Simulation summary

At the SCAN level, BeCd3Te3S (Cm) (on the lattice of BeZn3Te3S) shows a computed smallest direct gap of 1.619 eV.
According to HSE06, NiPdSn4 (P4/mmm, No. 123) (at 4 gigapascals) has a density of states within about 0.2 eV of the Fermi level of 0.317 states/eV per atom.
At the WC level, Ga6LaZn (P4/mmm, No. 123) shows a volume of 19.3 Å³ per atom.
At the r²SCAN+D3(BJ)-ATM level, BaGa3Mg (F222, No. 22) shows a density of states within about 0.4 eV of the Fermi level of 0.330 states/eV per atom.
At the PBEsol level, GeS4Si (I-4, No. 82) (remark: without LO-TO splitting) shows a highest zone-center phonon frequency of 523 cm⁻¹.
At the r²SCAN+D3(BJ)-ATM level, Hf5Te (C2/m) shows a density of states within about 0.2 eV of the Fermi level of 0.738 states/eV per atom.
According to HSE06, BrCs2FrI2 (Cm, No. 8) has a computed band gap of 4.74 eV.
According to TPSSh, Cl6RbV (C2/m, No. 12) (remark: doubtful: it relaxed to a cell whose proportions differ from the given one's by over 8%) has a volume of 35.1 Å³ per atom.